Computed values

MS2 predicts that Ta3V3Si2Ge (space group P-6) has a density of states within about 0.4 eV of the Fermi level of 0.468 states/eV per atom, a spin polarisation near the Fermi level of -15.68 % and a largest spin moment on one atom of 1.255 μB. DFT-PBEsol gives hexagonal Sc$_{10}$Ga$_3$Sb$_3$ (space group P$\bar{6}$2m) a density of states within about 0.4 eV of the Fermi level of 0.803 states/eV per atom.